Computed values

At the r²SCAN level, ordered Ga0.4Al0.6Sb in Imm2 ((100) plane strained biaxially by -1.5%) shows a hole mass (harmonic mean over directions) of 0.175 m_e, an energy relative to the unstrained cell of 5.042 meV/atom and a mean in-plane stress, positive in tension of -1.825 GPa. According to PET-OMat-S+D3(BJ) (machine-learned potential), LaAlTe3 in I-4m2 has an energy of formation of -0.8 eV per atom.